Calculated properties

Q: What does r2SCAN+rVV10 give for a surface Si atom (bonded to 3 Si, and to O of the adsorbate; 0.3 Å below the adsorbate-free surface's top heavy atom) beside the adsorbed product of the step MoO2Cl2 → MoO2Cl* + Cl* on clean Si(100)-p(2×2) with buckled dimers (coverage 0.85 per nm²) (remark: the product may have lower forms)?
A: The d_min(Si–Si) is 2.35 angstrom, the longest Si-Si bond distance is 2.40 angstrom and the silicon–oxygen bond distance to the adsorbate is 1.67 angstrom.